r2SCAN gives the Pd_Zr–Zr_Pd double antisite in Zr3Pd4 (R-3, #148) (charge: 0) an E_f (close antisite pair) of 1.70 eV.
r2SCAN with HSE06 band edges gives phosphorus incorporated on the silicon sublattice in andalusite (Al2SiO5) (under the most favorable growth conditions for the defect) a defect formation energy at mid-gap of 0.17 eV.
r2SCAN gives a neutral vacant lanthanum site in LaNi2In (Pmma, #51) (under lanthanum-rich conditions) a formation energy E_f of 3.15 eV.
r2SCAN gives the (210) surface of Sr2NF (Fd-3m) (ending in Sr over Sr2N2F2, from the bulk band edges) an ionisation energy of 2.43 eV.